| Formula | Space group | Functional | ε<sub>∞</sub> (r2SCAN) |
|---|---|---|---|
| stannite-type silver zinc tin sulfide | - | r2SCAN, on the structure from HSEsol | 6.79 |
| YSb<sub>3</sub>S<sub>6</sub> | P2<sub>1</sub>/m | r2SCAN, on the structure from r2SCAN+rVV10 | 8.96 |